Computed values

We ran rev-vdW-DF2 on r2SCAN+rVV10 geometries on one HF molecule in OSG (SiCOH) with two methyl groups per three Si atoms (modeled as Si27C18O45H54) (at one cell's lowest site, centred 2.59 Å from the nearest atom of the undisturbed glass, closest contact H to O 1.72 Å) (remark: not checked against measurements; the glass is a bond-switching model) and found that its E(host + dissolved gas) − E(host) − E(free gas) is -0.54 eV.

We ran PBE0-D3(BJ)//ωB97X-D3(BJ) on the reactant complex of the gas-phase ligand exchange IrCp(CO)2 + Al(CH3)3 → Ir(CH3)(CO)2 + Al(CH3)2Cp (singlet) (remark: not checked against measurements) and found that its H_rel (298 K, separated reactants as zero) is -62.8 kJ mol⁻¹.

We ran r2SCAN+rVV10 on the band of the antisymmetric deformation of GeH3 bonded to Ge (2 modes per cell) at the reacting site before the step GeH3* → GeH* + H2(g) (at the two atoms of one dimer (Ge-GeH3 and Ge-H)) on Ge(001)-2×1 with adsorbed H on all spectator sites (2.6 nm² cell) (remark: not checked against measurements; this method's intensities are noisy on Si and Ge, and weak ones by twofold or more) and found that its out-of-plane IR intensity per cell is 0.6 km/mol.

When Cu on Al's site at the antiphase boundary on (110) in NiAl (space group Pm-3m) (with a shift of 1/2[1-11], after sliding sideways from the ideal structure) is calculated with PBEsol on r2SCAN geometries (remark: not checked against measurements), the E_seg at the site nearest the fault plane, negative for binding is -0.122 eV.

We ran r2SCAN+rVV10 on Si(OEt)4 adsorbed on hydroxylated monoclinic HfO2(-111), with 2.3 terminal OH, 2.3 bridging OH and 2.3 H2O per nm² (coverage 0.76 per nm², intact) and found that its deformation energy of the surface is 0.33 eV, its adsorbate preparation energy is 0.36 eV, its adsorbate-surface interaction energy relative to the deformed fragments is -2.08 eV and its non-local dispersion part of the adsorption energy is -0.83 eV.

We ran r2SCAN meta-GGA on a bromine substitutional on carbon in 4H-SiC (on the 2b site with 4 Si neighbours at a mean 1.88 Å) (remark: this charge state isn't settled) and found that its nearest-neighbour Br–Si distance, charge state +3 is 2.32 Å, its distance of the Br atom from the lattice site, charge +3 is 0.01 Å, its nearest-neighbour Br–Si distance, charge state +2 is 2.32 Å, its distance of the Br atom from the lattice site, charge +2 is 0.05 Å, its nearest-neighbour Br–Si distance, charge state 0 is 2.35 Å and its distance of the Br atom from the lattice site, charge 0 is 0.03 Å.

We ran r2SCAN+rVV10 on the etch step *WF4 + *F → WF5(g) (the W is an adatom, and takes F from the terrace) on W(110) with 8.0 F per nm² on its terrace (1.13 nm² cell) and found that its Bader charge on the reacting F atom in the transition state is -0.71 e.

We ran r2SCAN meta-GGA on an O atom (bonded to 1 In and 3 Zn; 3.36 Å from the defect) at an O vacancy (charge 0; the missing O was bonded to 1 In and 3 Zn; nearest metals Zn at 1.8 Å, Zn at 1.8 Å, Zn at 1.8 Å, In at 2.2 Å and Zn at 3.1 Å) in amorphous In-Zn oxide (In:Zn = 1:3) (remark: such values missed their lab check; a learned potential made the glass; includes a lasting rearrangement of the glass; the sign means little, as η is near 1) and found that its ¹⁷O quadrupolar coupling constant C_Q is 1.61 MHz and its asymmetry parameter of the nuclear quadrupole interaction is 0.94.